With r2SCAN, we obtain for the C$_{\mathrm{S}}$-C$_{\mathrm{S}}$ complex in 2H-tungsten disulfide (P6$_{3}$/mmc) (D$_{3h}$-symmetric center with q = -1, 2H host with measured lattice constants) a C-C bond distance at the defect site of 1.749 angstrom and a net integrated spin magnetization of 1 μB.

Calculations on a C$_{\mathrm{i}}$ center in cubic diamond (carbon) (q = -1, symmetry D2, approximately D2d) with HSE06 at r²SCAN's lattice yield a d$_{min}$(C–C) at the defect of 1.292 angstrom.